DFT-r2SCAN gives YNi3 in P-4m2, #115 a bulk modulus B of 138 GPa.

r²SCAN+rVV10 predicts that BaAgTeF in P4/mmm has a bulk modulus B of 51 GPa.

r²SCAN+rVV10 gives AgAlSiTe4 in I-4, #82 a bulk modulus B of 35 GPa.

DFT-r2SCAN predicts that PaP2 in P4/nmm, #129 has a bulk modulus B of 129 GPa.